DFT results

Task: estimate the HSE06 result for scandium substituting for zirconium paired with nitrogen substituting for oxygen in monoclinic ZrO₂ in P2₁/c (charge +1, spin 1/2, on the O site with 3 Zr at a mean 2.09 Å, about C1 symmetry, nucleus: Zr with 6 O at 2.06 to 2.27 Å and 1 N at 2.25 Å, 2.25 Å from the atom with the most spin) (remark: the isotropic part is numerically unsure by about 3 MHz; the isotropic part lacks core polarization).
Answer: ⁹¹Zr Fermi contact term A_iso 11.3 MHz